We ran HSE06 on tetragonal Ta2Ir5RuGe4 [I4/mmm, tetragonal] and found that its computed energy band gap is 0.00 eV.